DFT results

Q: What does r2SCAN give for strontium gallium tantalum oxide (Sr4GaTaO8) in No. 65?
A: The electron effective mass is 1.20 m_e.

Task: estimate the r²SCAN+rVV10 result for At6 Li2 U1 in No. 162.
Answer: electron effective mass 9.20 m_e

Q: What does r²SCAN+U+rVV10 give for TiBrCl in Pmn21?
A: The electron effective mass is 8.00 m_e.

Task: estimate the r2SCAN result for Br1 F2 Na1 Pb1 in No. 99.
Answer: electron effective mass 0.52 m_e

Task: estimate the r2SCAN result for strontium beryllium hafnium sulfide (Sr2BeHfS5) in No. 36.
Answer: electron effective mass 0.52 m_e

Q: What does r²SCAN+rVV10 give for potassium plutonium bromide (K6PuBr8) in No. 148?
A: The electron effective mass is 0.38 m_e.

Task: estimate the r²SCAN+rVV10 result for potassium dysprosium yttrium sulfide (K3DyY2S6) in No. 12.
Answer: electron effective mass 0.56 m_e

Q: What does r²SCAN+rVV10 give for yttrium plutonium iodide (YPuI6) in No. 5?
A: The electron effective mass is 27.00 m_e.